First-principles data

* bare hexagonal La2O3(0001), ordered monolayer of the alcohol C10H5F17O (R-OH → RO* + H*, R = 1H,1H,2H,2H-perfluorodecyl, H* on a surface anion), 2.99 molecules per nm², 2 per cell: rev-vdW-DF2 (remark: not checked against measurements; includes a rearrangement of the surface) monolayer formation energy per molecule from the uncoated substrate and the vapor (negative values favorable) -1.81 eV, area-normalized reaction energy with respect to the uncoated substrate and the vapor (negative values favorable) -5.4 eV/nm²